bare ruthenium(0001) versus amorphous Ta₂O₅, OH coverage 4.7 nm⁻², initial uptake of bis(ethylcyclopentadienyl)ruthenium after the inhibitor trimethoxy(propyl)silane (100 Pa; a full layer wherever it stays), gas-phase precursor at a pressure of 10 Pa by transition-state theory on optB88-vdW//r2SCAN+rVV10 (no better than guessing on published processes) (remark: r2SCAN+rVV10 missed its lab check on sticking probabilities; first steps on ideal surfaces, not a film's selectivity; one patch of a glass that a learned potential made; the slab has a lower form; this approach missed its lab check on selectivity; uptake on Ru(0001) is rough; uptake on Ta2O5 is rough) => log10 of the uptake rate on Ru(0001) over that on Ta2O5 (150 °C) -2.1, log10 of the uptake rate on Ru(0001) over that on Ta2O5 (250 °C) -2.8